DFT results

## bcc Nb (110) on cubic SrTiO₃ (100)
r²SCAN+rVV10 results
remark: this method failed a lab check: work of separation
W_sep: 2.83 J/m²

## Zn substituting for In at the TiN(001)/InP(001) interface, 0.72×10¹⁴ cm⁻²
r2SCAN results
remark: a nearly equal site gives another shift; the Fermi level reaches a band edge; an idealized interface; this method failed its lab check on Si and Ge
n-SBH shift relative to the undoped interface: 0.39 eV

## Be(0001) on AlF3(11−20) (rhombohedral trifluoride structure)
r²SCAN+rVV10 results
separation between the metal and substrate slabs: 2.89 Å

## Al₃Sc (111) deposited on MgF₂ (110)
r²SCAN+rVV10 results
remark: this method failed a lab check: a work of adhesion's change between two substrates
W_sep: 0.52 J/m²
adhesion energy Wad (capped at twice the metal's surface energy): 0.52 J/m²
contact angle θ: 131 deg

## monolayer MoSe2 on HfN(100)
r²SCAN+rVV10 results
unrelaxed W_sep: 1.260 J/m²
sheet-to-surface distance: 2.904 Å
WF of the contact: 2.287 eV
ΔE_vac on adding the sheet: 2.022 eV

## fcc Au (111) on trigonal CaMg₂N₂ (0001)
r²SCAN+rVV10 results
minimum atom–atom distance between film and substrate: 2.67 Å
interface dipole Δ: 2.03 eV

## Ag(111) on CaWO4(001) (scheelite structure)
r²SCAN+rVV10 results
remark: this method failed a lab check: a work of adhesion's change between two substrates
W_sep: 0.49 J/m²
adhesion energy Wad (capped at twice the metal's surface energy): 0.49 J/m²
contact angle θ: 127 deg

## F-43m SiC(111)B on F-43m GaN(111)A, fit 3
r²SCAN+rVV10 results
W_sep: 6.62 J/m²
d_min across the interface: 1.94 Å
interface dipole Δ: 0.21 eV